compound  space group  case  theory  density of states within about 0.4 eV of the Fermi energy [states/eV per atom]
Ta<sub>2</sub>PdSe<sub>6</sub>  C2/m  neutral Pd<sub>Se</sub> defect (site 3 of 3), 27-site supercell  TM  0.228